Ba2 Cu1 Li1 (P4/mmm) | LDA | ΔE_f 0.1 eV atom⁻¹
Ba2Ta2O7 (Imma) | HSE06 | ΔE_f -3.1 eV atom⁻¹